Simulation summary

| crystal | symmetry | case | functional | remark | bulk modulus [GPa] |
|---|---|---|---|---|---|
| monoclinic AuAgInSn | No. 10 | superlattice, 2/2 stacking | MACE-MPA-0 (machine-learned potential) | doubtful: it relaxed to a cell whose proportions differ from the given one's by over 8% | 46 |
| trigonal LiTi2O3 | No. 164 | - | SevenNet-l3i5 (machine-learned potential) | - | 134 |
| hexagonal NiPd | No. 187 | superlattice, 1/1 stacking | PET-OMat-S (machine-learned potential) | - | 179 |
| tetragonal Al2SbAs | No. 115 | superlattice, 3/3 stacking | PET-OMAD-S (machine-learned potential) | - | 58 |
| AlInGa2SbAs3 | R3m | 1 + 1 superlattice | SevenNet-0+D3(BJ) (machine-learned potential) | - | 54 |
| monoclinic CdAlGaS4 | No. 3 | superlattice, 2/2 stacking | SevenNet-0 (machine-learned potential) | - | 35 |
| trigonal MgSn2I6 | No. 162 | - | PET-OMat-S+D3(BJ) (machine-learned potential) | - | 27 |
| tetragonal CoNiGe4 | No. 123 | - | PET-OMat-S (machine-learned potential) | - | 125 |